Computed values

Within vdW-DF-cx, Pt5Cu (P4/mmm) is found to have an electronic DOS in a window of about ±0.2 eV centered on the Fermi energy of 1.478 states/eV per atom.

W2Ru5 (R-3m) was studied in HSE06, where its electronic DOS in a window of about ±0.2 eV centered on the Fermi energy equals 0.850 states/eV per atom.

MnOsSi2 (P21) was studied in r2SCAN, where its electronic DOS in a window of about ±0.2 eV centered on the Fermi energy equals 0.235 states/eV per atom and its maximum atom-resolved spin moment equals 3.032 μB.

Within PBEsol+SOC, EuLi4P3 (P4/mmm) is found to have an electronic DOS in a window of about ±0.2 eV centered on the Fermi energy of 0.662 states/eV per atom, a maximum atom-resolved spin moment of 6.402 μB and a largest absolute orbital contribution to an atom's magnetic moment of 0.382 μB.

Within PBEsol, Pt2In (I4/mmm) (external pressure of 15 GPa) is found to have an electronic DOS in a window of about ±0.2 eV centered on the Fermi energy of 0.387 states/eV per atom, a mean magnitude of the group velocity on the Fermi surface of 7.771 10⁵ m/s and a H − H(P63/mmc) of 46.26 meV atom⁻¹.

Within PBEsol, InB3N2P2 (Pm) is found to have an electronic DOS in a window of about ±0.2 eV centered on the Fermi energy of 0.167 states/eV per atom.

Ti2CrIr2CuGa2 (P-4m2) was studied in LDA, where its electronic DOS in a window of about ±0.2 eV centered on the Fermi energy equals 0.570 states/eV per atom, its spin polarization near the Fermi level equals -45.77 % and its maximum atom-resolved spin moment equals 1.032 μB.

Within r2SCAN, Fe2Co7 (P-62m) is found to have an electronic DOS in a window of about ±0.2 eV centered on the Fermi energy of 0.800 states/eV per atom, a spin polarization near the Fermi level of -67.52 % and a maximum atom-resolved spin moment of 2.796 μB.

Ti2Pd3NiGe3 (Amm2) ((001) plane strained biaxially by -1.5%) was studied in r2SCAN, where its electronic DOS in a window of about ±0.2 eV centered on the Fermi energy equals 0.852 states/eV per atom, its strain energy equals 5.310 meV atom⁻¹ and its direction-averaged in-plane stress σ_ip (positive for tension) equals -3.679 GPa.

Within r²SCAN+D3(BJ), CaCuAsF (P4/nmm) ([100] axis strained uniaxially by -1%) is found to have an electronic DOS in a window of about ±0.2 eV centered on the Fermi energy of 0.340 states/eV per atom, a strain energy of 0.197 meV atom⁻¹ and a uniaxial normal stress (compression negative) of -0.790 GPa.

Within LDA, RuCo2NiIrAl5 (Amm2) is found to have an electronic DOS in a window of about ±0.2 eV centered on the Fermi energy of 0.402 states/eV per atom and a maximum atom-resolved spin moment of 0.000 μB.

CdSnTe2 (P4/mmm) (on the lattice of PbSnTe2) was studied in LDA, where its electronic DOS in a window of about ±0.2 eV centered on the Fermi energy equals 0.288 states/eV per atom and its mean magnitude of the group velocity on the Fermi surface equals 5.283 10⁵ m/s.

MoWC2 (P-6m2) was studied in WC, where its electronic DOS in a window of about ±0.2 eV centered on the Fermi energy equals 0.190 states/eV per atom and its mean magnitude of the group velocity on the Fermi surface equals 5.125 10⁵ m/s.

CoPd3 (Cmmm) was studied in WC, where its electronic DOS in a window of about ±0.2 eV centered on the Fermi energy equals 1.379 states/eV per atom, its mean magnitude of the group velocity on the Fermi surface equals 2.573 10⁵ m/s, its spin polarization near the Fermi level equals -65.54 % and its maximum atom-resolved spin moment equals 2.081 μB. In experiments on CoPd3 (phase not stated), the ordered moment is 1.92 μB (for Co, neutron diffraction).

Within LDA, Li3SbS4 (I4/mmm) (external pressure of 6 GPa) (remark: doubtful: the average over energy may be far from the value at the Fermi level itself, and can even change the other way) is found to have an electronic DOS in a window of about ±0.2 eV centered on the Fermi energy of 0.475 states/eV per atom.

FeRhPd2 (P4/mmm) (lattice parameters set to FeRhNi2 values) was studied in WC, where its electronic DOS in a window of about ±0.2 eV centered on the Fermi energy equals 0.978 states/eV per atom, its mean magnitude of the group velocity on the Fermi surface equals 3.348 10⁵ m/s, its spin polarization near the Fermi level equals -8.63 % and its maximum atom-resolved spin moment equals 2.939 μB.

Fe5CoPd2Ni2 (P4/mmm) ((001) plane strained biaxially by +1%) was studied in r2SCAN, where its electronic DOS in a window of about ±0.2 eV centered on the Fermi energy equals 0.658 states/eV per atom, its spin polarization near the Fermi level equals -59.91 %, its maximum atom-resolved spin moment equals 3.284 μB, its strain energy equals 0.916 meV atom⁻¹ and its direction-averaged in-plane stress σ_ip (positive for tension) equals 1.322 GPa.

Within HISS+SOC, La3In2Ga (P-3m1) (+1.6% equibiaxial strain in (11-20), other strain components zero) is found to have an electronic DOS in a window of about ±0.2 eV centered on the Fermi energy of 0.348 states/eV per atom.

MgAu5P (P4/mmm) was studied in MS-B86bl, where its electronic DOS in a window of about ±0.2 eV centered on the Fermi energy equals 0.327 states/eV per atom.

Within optPBE-vdW, AuNiS2 (C2/c) is found to have an electronic DOS in a window of about ±0.2 eV centered on the Fermi energy of 0.506 states/eV per atom.

Within HSE06, AlB2-type ZrB2 ([0001] axis strained uniaxially by +1%) is found to have an electronic DOS in a window of about ±0.2 eV centered on the Fermi energy of 0.081 states/eV per atom, a strain energy of 1.357 meV atom⁻¹ and a uniaxial normal stress (compression negative) of 4.255 GPa.

WN (P63/mmc) was studied in r2SCAN, where its electronic DOS in a window of about ±0.2 eV centered on the Fermi energy equals 0.497 states/eV per atom.

TiCu4 (I4/m) ((001) plane strained biaxially by +1.5%) was studied in BLYP, where its electronic DOS in a window of about ±0.2 eV centered on the Fermi energy equals 0.511 states/eV per atom.

Within r²SCAN+D3(BJ), In3LaAs2 (P-3m1) (lattice parameters set to Li3LaAs2 values) is found to have an electronic DOS in a window of about ±0.2 eV centered on the Fermi energy of 0.527 states/eV per atom.